monoclinic Mn<sub>3</sub>As<sub>2</sub> (space group #12); r²SCAN+rVV10; mean atomic volume: 18.3 Å³ per atom